crystal & symmetry & system & functional & remark & result \\
\hline
beta-Si$_3$N$_4$ & - & Vac$_\text{N}$-C$_\text{Si}$ complex, on the N site with 3 Si neighbours at a mean 1.73 Å, net spin 1 μB at charge 0 and 0 μB at charge -1, in a metastable form at charge -1 & HISS & such barriers missed their lab check, and real ones can be far lower & classical capture barrier from the configuration-coordinate curves (electron capture at charge 0) 0.14 eV; Marcus capture barrier (electron capture at charge 0) 0.05 eV; Marcus capture barrier (hole capture at charge -1) 2.02 eV \\
4H-SiC & P63mc & B on C's site next to Mg on Si's site, on the quasi-cubic site of C and the quasi-cubic site of Si, net spin 2 μB at charge +1 and 1 μB at charge 0, in a metastable form at charge 0 & DD-r²SCAN & one charge is never the lowest (negative U); from an extrapolated curve; such barriers missed their lab check, and real ones can be far lower & classical capture barrier from the configuration-coordinate curves (electron capture at charge +1) 0.26 eV \\
β-Ga$_2$O$_3$ & C2/m, #12 & H$_\text{i}$-N$_\text{O}$ complex, on the O site with 3 Ga neighbours at a mean 1.91 Å, net spin 1 μB at charge +3 and 0 μB at charge +2, in a metastable form at charge +2 & DD-r²SCAN & the pair isn't bound at some charges; such barriers missed their lab check, and real ones can be far lower & classical capture barrier from the configuration-coordinate curves (electron capture at charge +3) 0.40 eV; Marcus capture barrier (electron capture at charge +3) 0.18 eV \\
zinc-blende SiGe & F-43m & vacancy of Ge next to a vacancy of Ge, an ordered alloy, net spin 0 μB at charge 0 and 1 μB at charge -1 & HSE06 & the same atoms are lower as another defect; the spin is unsure; may be a broken-symmetry spin state; from an extrapolated curve; such barriers missed their lab check, and real ones can be far lower & classical capture barrier from the configuration-coordinate curves (hole capture at charge -1) 0.20 eV \\
bixbyite In2O3 & Ia-3 & Co on In's site, on the In site with 6 O neighbours at a mean 2.18 Å, net spin 4 μB at charge 0 and 3 μB at charge -1 & HISS & the carrier changes its orbital on the way; a real capture probably passes through an excited state; such barriers missed their lab check, and real ones can be far lower & classical capture barrier from the configuration-coordinate curves (electron capture at charge 0) 0.03 eV; Marcus capture barrier (electron capture at charge 0) 0.03 eV \\
AlAs & - & Vac$_\text{As}$, net spin 1 μB at charge 0 and 0 μB at charge -1 & DD-r²SCAN & one charge is never the lowest (negative U); such barriers missed their lab check, and real ones can be far lower & classical capture barrier from the configuration-coordinate curves (electron capture at charge 0) 0.05 eV; Marcus capture barrier (electron capture at charge 0) 0.06 eV; Marcus capture barrier (hole capture at charge -1) 0.33 eV \\
hexagonal La$_2$O$_3$ & P$\bar{3}$m1, #164 & Cr$_\text{La}$, net spin 1 μB at charge +2 and 2 μB at charge +1 & DD-r²SCAN & the host also self-traps holes; from an extrapolated curve; such barriers missed their lab check, and real ones can be far lower & classical capture barrier from the configuration-coordinate curves (hole capture at charge +1) 0.02 eV \\
diamond cubic Si & Fd-3m & S on Si's site next to interstitial O, net spin 0 μB at charge +2 and 1 μB at charge +1 & HSE06 & such barriers missed their lab check, and real ones can be far lower & classical capture barrier from the configuration-coordinate curves (hole capture at charge +1) 0.21 eV; Marcus capture barrier (hole capture at charge +1) 0.11 eV \\